Simulation summary

orthorhombic LiSrGe2 (Pnma), r2SCAN-relaxed structure, b < a < c
functional: HSE06 + Boltzmann transport with a constant mean free path
remark: the same calculation in r2SCAN missed its lab check; so anisotropic that a polycrystal's value can lie far from the mean
Hall carrier density at 295 K from the absolute value of the average Hall coefficient: 1.62 ×10²² cm⁻³
μ_Hall/ℓ (T = 295 K, MFP ℓ in nm): 1.20 cm² V⁻¹ s⁻¹

Mo2As3 (C2/m), r2SCAN structure, axes b < c < a
functional: PBEsol + Boltzmann transport with a constant mean free path
remark: the same calculation in r2SCAN missed its lab check; so anisotropic that a polycrystal's value can lie far from the mean
Hall carrier density at 295 K from the absolute value of the average Hall coefficient: 1.97 ×10²² cm⁻³
μ_Hall/ℓ (T = 295 K, MFP ℓ in nm): 1.01 cm² V⁻¹ s⁻¹

Lu2CoGa8 (P4/mmm), r2SCAN structure
functional: PBEsol + Boltzmann transport with a constant mean free path
remark: the same calculation in r2SCAN missed its lab check; so anisotropic that a polycrystal's value can lie far from the mean
Hall carrier density at 295 K from the absolute value of the average Hall coefficient: 2.38 ×10²² cm⁻³
μ_Hall/ℓ (T = 295 K, MFP ℓ in nm): 1.95 cm² V⁻¹ s⁻¹

tetragonal NaAlSi (P4/nmm), cell and coordinates from the r²SCAN meta-GGA
functional: HSE06 + Boltzmann transport with a constant mean free path
remark: the same calculation in r2SCAN missed its lab check; so anisotropic that a polycrystal's value can lie far from the mean
Hall carrier density at 295 K from the absolute value of the average Hall coefficient: 0.0314 ×10²² cm⁻³
μ_Hall/ℓ (T = 295 K, MFP ℓ in nm): 19.5 cm² V⁻¹ s⁻¹

hexagonal Laves phase ScOs2, cell and coordinates from the r²SCAN meta-GGA
functional: r2SCAN + Boltzmann transport with a constant mean free path
remark: this method missed its lab check; so anisotropic that a polycrystal's value can lie far from the mean
Hall carrier density at 295 K from the absolute value of the average Hall coefficient: 5.49 ×10²² cm⁻³
μ_Hall/ℓ (T = 295 K, MFP ℓ in nm): 1.06 cm² V⁻¹ s⁻¹

tetragonal Li2CuSn2 (I4_1/amd), cell and coordinates from the r²SCAN meta-GGA
functional: PBEsol + Boltzmann transport with a constant mean free path
remark: the same calculation in r2SCAN missed its lab check
Hall carrier density at 295 K from the absolute value of the average Hall coefficient: 1.26 ×10²² cm⁻³
μ_Hall/ℓ (T = 295 K, MFP ℓ in nm): 2.95 cm² V⁻¹ s⁻¹

tetragonal Y3Ni4B4C3 (I4/mmm), cell and coordinates from the r²SCAN meta-GGA
functional: LAK + Boltzmann transport with a constant mean free path
remark: the same calculation in r2SCAN missed its lab check
Hall carrier density at 295 K from the absolute value of the average Hall coefficient: 0.890 ×10²² cm⁻³
μ_Hall/ℓ (T = 295 K, MFP ℓ in nm): 3.26 cm² V⁻¹ s⁻¹

orthorhombic TaIrSi (Pnma), r2SCAN-relaxed structure, b < a < c
functional: LAK + Boltzmann transport with a constant mean free path
remark: the same calculation in r2SCAN missed its lab check
Hall carrier density at 295 K from the absolute value of the average Hall coefficient: 1.89 ×10²² cm⁻³
μ_Hall/ℓ (T = 295 K, MFP ℓ in nm): 0.693 cm² V⁻¹ s⁻¹